Y2Mg5Ga2 (space group Amm2) was studied in r²SCAN, where its E_f equals -0.27 eV atom⁻¹.

AlPO4 (space group P-42m) was studied in r²SCAN, where its net spin moment equals 0.00 μB/atom.